First-principles data

DFT-HSE06 gives MoAlN2 in P3m1 a DOS near E<sub>F</sub> (about ±0.2 eV) of 0.601 states/eV per atom and an average v<sub>F</sub> of 2.864 10⁵ m/s.
DFT-r2SCAN predicts that rhombohedral NiB<sub>4</sub> (nickel boride) in R-3m, rhombohedral (biaxial ε<sub>∥</sub> = +2%, (0001) plane) has a DOS near E<sub>F</sub> (about ±0.2 eV) of 0.169 states/eV per atom, an E<sub>strained</sub> − E<sub>unstrained</sub> of 7.602 meV atom⁻¹ and an average in-plane stress (σ<sub>xx</sub> + σ<sub>yy</sub>)/2 (tensile > 0) of 8.141 GPa.
DFT-HSE06 gives cubic LaZn intermetallic in Pm-3m, cubic (cell parameters taken from LuZn) a DOS near E<sub>F</sub> (about ±0.2 eV) of 0.671 states/eV per atom and an average v<sub>F</sub> of 6.261 10⁵ m/s.
WC gives NiAg3 in P4/mmm a DOS near E<sub>F</sub> (about ±0.2 eV) of 0.618 states/eV per atom and an average v<sub>F</sub> of 4.587 10⁵ m/s.
AM05 predicts that La2CuZnSi2 in P-6m2 has a DOS near E<sub>F</sub> (about ±0.2 eV) of 0.855 states/eV per atom.
optB88-vdW gives orthorhombic MnFeInGa intermetallic in Pmmm, orthorhombic (-3% biaxial (010) strain at constant perpendicular cell length) a DOS near E<sub>F</sub> (about ±0.2 eV) of 0.682 states/eV per atom, an average v<sub>F</sub> of 3.676 10⁵ m/s, a spin polarisation in the vicinity of the Fermi level of -48.96 %, a largest single-site spin moment (m<sub>max</sub>) of 2.655 μB, an E<sub>strained</sub> − E<sub>unstrained</sub> of 26.36 meV atom⁻¹ and an average in-plane stress (σ<sub>xx</sub> + σ<sub>yy</sub>)/2 (tensile > 0) of -10.10 GPa.
DFT-PBEsol predicts that orthorhombic Sc<sub>2</sub>GaP (scandium gallium phosphide) in Cmcm, orthorhombic (biaxial ε<sub>∥</sub> = +1%, (001) plane) has a DOS near E<sub>F</sub> (about ±0.2 eV) of 0.495 states/eV per atom, an E<sub>strained</sub> − E<sub>unstrained</sub> of 2.003 meV atom⁻¹ and an average in-plane stress (σ<sub>xx</sub> + σ<sub>yy</sub>)/2 (tensile > 0) of 1.565 GPa.
DFT-PBEsol gives tetragonal CoZn<sub>3</sub> intermetallic in I4/mmm, tetragonal (cell parameters taken from CoPt<sub>3</sub>) a DOS near E<sub>F</sub> (about ±0.2 eV) of 0.788 states/eV per atom, an average v<sub>F</sub> of 3.194 10⁵ m/s, a spin polarisation in the vicinity of the Fermi level of -45.87 % and a largest single-site spin moment (m<sub>max</sub>) of 0.869 μB.
DFT-HSE06 predicts that tetragonal CaAuAl<sub>6</sub> intermetallic in P4/mmm, tetragonal has a DOS near E<sub>F</sub> (about ±0.2 eV) of 0.160 states/eV per atom.
LAK gives TaW2 in Cmme a DOS near E<sub>F</sub> (about ±0.2 eV) of 0.543 states/eV per atom.
r²SCAN+D4 predicts that tetragonal MgGa<sub>4</sub> intermetallic in I4/m, tetragonal has a DOS near E<sub>F</sub> (about ±0.2 eV) of 0.395 states/eV per atom.
DFT-HSE06 predicts that rhombohedral Sc<sub>2</sub>AsTe in R-3m, rhombohedral has a DOS near E<sub>F</sub> (about ±0.2 eV) of 0.375 states/eV per atom and an average v<sub>F</sub> of 5.784 10⁵ m/s.
DFT-HSE06 gives RuAl5 in P4/mmm a DOS near E<sub>F</sub> (about ±0.2 eV) of 0.271 states/eV per atom.
DFT-r2SCAN predicts that cubic ScZn<sub>5</sub> intermetallic in F-43m, cubic (cell parameters taken from ScCu<sub>5</sub>) has a DOS near E<sub>F</sub> (about ±0.2 eV) of 0.351 states/eV per atom.
WC gives tetragonal Mg<sub>3</sub>SnS<sub>4</sub> (magnesium tin sulfide) in P4/mmm, tetragonal a DOS near E<sub>F</sub> (about ±0.2 eV) of 0.023 states/eV per atom.
DFT-HSE06 predicts that trigonal MgCeCo<sub>2</sub>P<sub>2</sub> (magnesium cerium cobalt phosphide) in P-3m1, trigonal has a DOS near E<sub>F</sub> (about ±0.2 eV) of 0.187 states/eV per atom.
WC gives L12 Mg<sub>3</sub>In a DOS near E<sub>F</sub> (about ±0.2 eV) of 0.402 states/eV per atom and an average v<sub>F</sub> of 10.57 10⁵ m/s.
DFT-HSE06 gives trigonal Co<sub>2</sub>Zn<sub>2</sub>Si (cobalt zinc silicide) in P-3m1, trigonal a DOS near E<sub>F</sub> (about ±0.2 eV) of 0.355 states/eV per atom, a Hill shear modulus of 61.48 GPa, a modulus of elasticity (Hill average) of 162.8 GPa, an elastic stiffness c11 of 255.8 GPa, an elastic stiffness c12 of 151.8 GPa and an elastic stiffness c13 of 82.56 GPa.
DFT-PBEsol gives monoclinic Cu<sub>2</sub>ZnSnSe<sub>3</sub>Te in Cm, monoclinic (biaxial ε<sub>∥</sub> = +2.4%, (001) plane) a DOS near E<sub>F</sub> (about ±0.2 eV) of 0.089 states/eV per atom, an E<sub>strained</sub> − E<sub>unstrained</sub> of 5.441 meV atom⁻¹ and an average in-plane stress (σ<sub>xx</sub> + σ<sub>yy</sub>)/2 (tensile > 0) of 1.483 GPa.
r²SCAN+D3(BJ)-ATM gives Pd5InAs in P4/mmm a DOS near E<sub>F</sub> (about ±0.2 eV) of 0.166 states/eV per atom.
optB88-vdW gives orthorhombic Ni<sub>2</sub>PdS<sub>4</sub> (nickel palladium sulfide) in Cmmm, orthorhombic (at 12 GPa) a DOS near E<sub>F</sub> (about ±0.2 eV) of 0.564 states/eV per atom.
DFT (LDA) predicts that NaCl-type tungsten mononitride has a DOS near E<sub>F</sub> (about ±0.2 eV) of 0.614 states/eV per atom, an average v<sub>F</sub> of 8.640 10⁵ m/s and an E − E(WC-type) of 392.5 meV atom⁻¹.
DFT (LDA) predicts that Sr2CuZnO4 in P4/mmm (+1% biaxial strain in the (001) plane) has a DOS near E<sub>F</sub> (about ±0.2 eV) of 0.090 states/eV per atom.
DFT (LDA) gives tetragonal Co<sub>2</sub>Ni<sub>3</sub>Ag intermetallic in P4/mmm, tetragonal (biaxial ε<sub>∥</sub> = -1.5%, (001) plane) a DOS near E<sub>F</sub> (about ±0.2 eV) of 1.008 states/eV per atom, a spin polarisation in the vicinity of the Fermi level of -71.44 % and a largest single-site spin moment (m<sub>max</sub>) of 1.786 μB.
optB86b-vdW predicts that rhombohedral RuCo<sub>3</sub> intermetallic in R-3m, rhombohedral has a DOS near E<sub>F</sub> (about ±0.2 eV) of 1.478 states/eV per atom, an average v<sub>F</sub> of 2.813 10⁵ m/s, a spin polarisation in the vicinity of the Fermi level of -36.19 % and a largest single-site spin moment (m<sub>max</sub>) of 1.670 μB.
HISS+SOC gives cubic barium peroxide (BaO<sub>2</sub>) in Fm-3m, cubic (remark: doubtful: the run may have ended in a false, metastable or unconverged electronic or spin state) a DOS near E<sub>F</sub> (about ±0.2 eV) of 0.982 states/eV per atom and an average v<sub>F</sub> of 1.154 10⁵ m/s.
DFT (LDA) gives trigonal NbVW intermetallic in P3m1, trigonal a DOS near E<sub>F</sub> (about ±0.2 eV) of 1.121 states/eV per atom and an average v<sub>F</sub> of 3.780 10⁵ m/s.
DFT (LDA) predicts that hexagonal ordered ScSe<sub>0.5</sub>Te<sub>0.5</sub> in P6<sub>3</sub>/mmc, hexagonal has a DOS near E<sub>F</sub> (about ±0.2 eV) of 0.592 states/eV per atom.
r²SCAN+SOC predicts that tetragonal TaNbPd intermetallic in P4/nmm, tetragonal has a DOS near E<sub>F</sub> (about ±0.2 eV) of 0.736 states/eV per atom.
DFT-HSE06 predicts that Pd5Mn in Cmmm has a DOS near E<sub>F</sub> (about ±0.2 eV) of 0.391 states/eV per atom, a spin polarisation in the vicinity of the Fermi level of -46.59 % and a largest single-site spin moment (m<sub>max</sub>) of 4.452 μB.
DFT-r2SCAN predicts that CuAl in Amm2 has a DOS near E<sub>F</sub> (about ±0.2 eV) of 0.260 states/eV per atom.
SCAN gives monoclinic PbSiGe<sub>2</sub> in C2/m, monoclinic a DOS near E<sub>F</sub> (about ±0.2 eV) of 0.070 states/eV per atom.